## amorphous InGaZnO4 cooled from the melt at 3 K/ps, O atom (of a hydroxyl; neighbours Zn at 1.97 Å (which has 4 O), Zn at 2.05 Å (4 O), In at 2.23 Å (6 O); H at 0.988 Å; 0.99 Å from the defect) at interstitial H (charge +1; as a hydroxyl; nearest metals In at 2.3 Å, Zn at 2.4 Å, Zn at 2.4 Å, Ga at 2.7 Å and In at 2.8 Å)
LAK with a full core hole on r²SCAN geometries results
remark: such values missed their lab check; a learned potential made the glass; includes a lasting rearrangement of the glass
O K-edge onset energy relative to that of the same atom in the defect-free cell: 2.27 eV
O K-edge XANES centroid shift (same atom, with defect minus without): 0.95 eV

## MnP-type NiSi (011) twin boundary with Al in place of Si, solute coverage 1.51 atoms/nm²
r²SCAN + Landauer transport results
remark: this method missed its lab check on pure metals' clean boundaries; the solute hardly binds there; the solute's site lies off the boundary plane; may not be converged
ΔγGB (specific resistance change from the clean GB): 0.23 fΩ m²
Sharvin-corrected specific resistance: 2.07 fΩ m²
mean electron reflectance: 53.8 %
G/A (Landauer): 0.2598 ×10¹⁵ S/m²

## bulk polar orthorhombic (Pca21) ZrO2
PBEsol on r²SCAN+rVV10 geometries results
remark: not checked against measurements
energy measured from that of the bulk P21/c monoclinic structure: 52.3 meV per cation

## hydroxylated monoclinic HfO2(-111) surface (2.3 terminal OH/nm², 2.3 bridging OH/nm²), surface Hf atom (bonded to 7 O; 1.6 Å below the adsorbate-free surface's top heavy atom) beside reacted HF (split into F (on Hf) and H (on O)), areal coverage of 0.76 per square nanometer
HSE06 ΔSCF on r²SCAN+rVV10 geometries results
remark: its lab check passed, but had no case like this; its calibration, in a metal, may not carry over; other products may be lower; less sure for a transition metal in a compound
hafnium 4f7/2 ionisation energy referred to the adsorbate-free surface's vacuum level after calibration against a single measured line: 21.63 eV

## aqueous conversion of [Co(C2H3N3)(H2O)5]²⁺ (octahedral, quartet, ligand bound by 1 ring N, protonated at ring N) to [Co(C2H3N3)(H2O)4]²⁺ (trigonal bipyramidal, quartet, ligand bound by 1 ring N, protonated at ring N), balanced by liquid water; ligand, in any protonation state: 1,2,4-triazole
PBE0-D3(BJ)/SMD//B3LYP-D4 with no outer waters results
remark: not checked against measurements
ΔG° at 25 °C: 22.4 kJ mol⁻¹

## gas-phase dissociative ionization e⁻ + AlMe(NH3) → Al(NH3)⁺ + CH3 + 2 e⁻
B2GP-PLYP-D3(BJ)//ωB97X-D3(BJ) results
remark: not checked against measurements
minimum energy thermochemically required for the reaction at 0 K: 7.77 eV

## reaction MoO2Cl2(g) + H2O(g) → Mo(s) + 3/2 O2(g) + 2 HCl(g)
ωB97M-V with measured sublimation enthalpies results
remark: this method missed its lab check
enthalpy change of the reaction at 298 K: 6.22 eV

## reaction Ta(NH2)3(g) + e⁻ → Ta(NH2)2⁻(g) + NH2(g)
B2GP-PLYP-D3(BJ)//ωB97X-D3(BJ) results
remark: not checked against measurements; spin-contaminated
minimum energy thermochemically required for the reaction at 0 K: 4.16 eV

## diamond cubic Si (space group Fd-3m), vanadium (V, which isn't a vacancy) on Si's site, net spin 1 μB at charge 0 and 2 μB at charge -1
HISS results
remark: the spin is unsure; such values missed their lab check
emission bandwidth at 0 K for electron capture by a center of charge 0: 0.08 eV
emission FWHM at 0 K for hole capture in charge state -1: 0.08 eV

## amorphous mixed oxide of indium, gallium and zinc in the atomic proportions 1:1:4, In atom (bonded to 6 O; 3.61 Å from the defect) at interstitial H (charge -1; as a hydroxyl; nearest metals Ga at 2.5 Å, Zn at 2.6 Å, Zn at 2.6 Å, In at 2.6 Å and Zn at 2.7 Å)
HSE06 on r²SCAN geometries results
remark: such values missed their lab check, which had only other elements; a learned potential made the glass; it may ionize in a larger cell; metals trap two of the electrons, and in HSE06 such forms are almost never as stable as charge +1
¹¹⁵In C_Q: 260 MHz

## NH2/NH-terminated amorphous Si3N4 (4.3 NH2/nm², 4.3 NH/nm²), reaction [C5H7O2]* + MoCl5 → Cl* + [C5H7O2]MoCl4 at a full inhibitor layer of acetylacetone (enol) (bound by Hacac + NH2* → C5H7O2* + NH3; 3.4 per nm²), less one molecule per cell,, in-plane cell area 1.16 nm²
optB88-vdW//r²SCAN+rVV10 results
remark: not checked against measurements; its edge-sharing tetrahedra may be unusually reactive; one patch of a glass that a learned potential made; the slab has a lower form
transition-state energy relative to the separated reactants: 1.56 eV
activation barrier from the adsorbed state: 3.15 eV
ΔE, separated reactants → adsorbed products: -0.41 eV
overall reaction energy, separated reactants to separated products: -0.58 eV

## stack of α-In2Se3-type Ga2Se3 (fourfold side down), α-In2Se3-type Ga2Se3 (fourfold side up) and α-In2Se3-type Ga2Se3 (fourfold side down) (bottom to top) in AbBcA BaCcB CaAbC stacking, atomic planes listed from the bottom, A/B/C for anions and a/b/c for cations
HSE06 on r²SCAN+rVV10 geometries results
remark: not checked against measurements
projected weight of the lowest-energy conduction band state on layer 2 from the bottom: 46 %
projected weight of the lowest-energy conduction band state on layer 3 from the bottom: 39 %

## non-crystalline SiO2 with 4.1 surface OH groups per square nanometer, reaction O-H* + Hf(MeCp)2Me(OMe) → O-Hf(MeCp)2Me* + MeOH (Hf(MeCp)2Me(OMe) = methoxo(methyl)bis(methylcyclopentadienyl)hafnium) at a full inhibitor layer of acetic acid (bound by AcOH + OH* → C2H3O2* + H2O; 3.4 per nm²), in-plane cell area 1.45 nm²
rev-vdW-DF2//r²SCAN+rVV10 results
remark: not checked against measurements; a spectator ligand has slipped on or left its metal; from a constrained structure, not a true saddle; one patch of a glass that a learned potential made; the slab has a lower form
transition-state energy relative to the separated reactants: 1.29 eV
activation barrier from the adsorbed state: 2.05 eV
ΔE‡ shift of the TS level by the inhibitor (inhibited − uninhibited, best site on each): 2.02 eV

## bare RuAl(110), surface Ru atom (bonded to H, 6 Al and 4 Ru; level with the adsorbate-free surface's top heavy atom) beside reacted dicobalt hexacarbonyl tert-butylacetylene (split into C10H9Co2O4 (on Al and Ru), 2 × CO (on Ru) and H (on Ru)), coverage 1.00 per nm²
r²SCAN+rVV10 results
remark: other products may be lower
bond distance R(Ru–H): 1.80 Å
shortest Ru–Al bond length: 2.56 Å
length of the longest ruthenium–aluminum bond: 2.61 Å
minimum bond distance r_min(Ru–Ru): 2.98 Å
largest bonded Ru–Ru distance: 3.01 Å

## an O vacancy with added H near the interface of amorphous SiO2 on amorphous InGaZnO4 (model 2), 1.2 Å into the amorphous InGaZnO4 from interface 1
r²SCAN results
remark: one site in one model; not checked against measurements
binding energy of H relative to a free H atom (positive if bound), charge state +1 before and after binding: 3.41 eV

## the reaction CH3C(O)CHCHCHCH* + O* → CH3C(O)CHCHCHC* + OH* on Rh(211)
harmonic transition-state theory on optB88-vdW//rev-vdW-DF2 results
remark: the same calculation in rev-vdW-DF2 missed its lab check on barriers
base-10 logarithm of the per-site forward rate constant in s⁻¹ at 200 °C and unit coverages: 7.1
base-10 logarithm of the per-site forward rate constant in s⁻¹ at 300 °C and unit coverages: 8.1
base-10 logarithm of the per-site forward rate constant in s⁻¹ at 400 °C and unit coverages: 8.9
lg(k_rev/s⁻¹) at 300 °C, site-normalised, unit coverages: 1.7